PET-OMAD-S (machine-learned potential) run on monoclinic MoWLa2C3 [No. 8] finished: E_form = -0.21 eV/atom
PET-MAD-S 1.6 (machine-learned potential) run on cubic Rh4Zr4SbAs3 [No. 215] finished: E_form = -1.14 eV/atom
MACE-MPA-0 (machine-learned potential) run on monoclinic ZnInLaSe3 [No. 11] finished: E_form = -1.10 eV/atom
mBEEF run on Cu2TeCl6 [R-3], sheet, 1 layer (remark: doubtful: it includes the strain energy of another functional's geometry) finished: E_form = -0.64 eV/atom